DFT results

Crystal & Symmetry & Functional & Result \\
\hline
B6 Cr1 Hf2 & P6/mmm & DFT (r2SCAN) & ε$_2$ at 0.5 eV excluding the intraband (Drude) term 55; ε$_2$ at 0.75 eV excluding the intraband (Drude) term 49; ε$_2$ at 1 eV excluding the intraband (Drude) term 34; ε$_2$ at 1.25 eV excluding the intraband (Drude) term 26; ε$_2$ at 1.5 eV excluding the intraband (Drude) term 19; ε$_2$ at 2 eV excluding the intraband (Drude) term 15 \\
N8 Na4 Np3 Tc1 & R$\bar{3}$m & DFT (r2SCAN) & ΔE$_f$ -0.89 eV atom⁻¹ \\